Calculated properties

When alpha-cristobalite SiO2 in P41212 is calculated with GGA-PBEsol, the relative total energy (P3221 phase taken as zero) is -1.53 meV/atom.